Calculated properties

When an F atom (bonded to Mo; F-Mo 1.81 Å) of intact adsorbed MoF6 on F-terminated m-HfO₂(1̄11) (18.3 F nm⁻²) (at a coverage of 0.76/nm²) is calculated with r2SCAN on r2SCAN+rVV10 geometries (remark: the surface is metastable, as it has a lower form; a bond of the surface opens), the ground-state QTAIM charge of F is -0.51 e.